Simulation summary

## (101) surface of α-cristobalite SiO<sub>2</sub> with 4.9 Q³ silanols/nm², band of the O-H stretch of hydrogen-bonded OH bonded to Si (2 modes per cell) at the reacting site before the step O-Hf(C5H5)(OH)2* + H2O → O-Hf(OH)3* + CpH (earlier: HfCp(NMe2)3 binds at O-H and loses NMe2 as HNMe2, then H2O replaces the grafted group's NMe2 with OH, releasing HNMe2 (twice)), 1.6 nm² surface cell
r²SCAN+rVV10 results
remark: such values missed their lab check in r2SCAN+rVV10
lowest harmonic normal-mode frequency within the band: 3368 cm^-1
ν̃_harm of the band's highest-wavenumber component: 3381 cm^-1